Calculated properties

- In on Hf's site near the interface of amorphous HfO2 on amorphous InGaZn4O7, 6.0 Å into the amorphous HfO2 from interface 2, at a site bonded to 6 O: HSE06 hybrid DFT (remark: one site in one model; a metastable level; this method missed its lab check; includes rebonding) unrelaxed trap level (0 → -1, initial-state geometry) above the valence band top of amorphous InGaZn$_{4}$O$_{7}$ 3.06 eV, relaxation energy after the vertical transition from charge 0 to -1 1.78 eV, configuration coordinate displacement ΔQ for the 0/-1 transition 7.4 amu^½ Å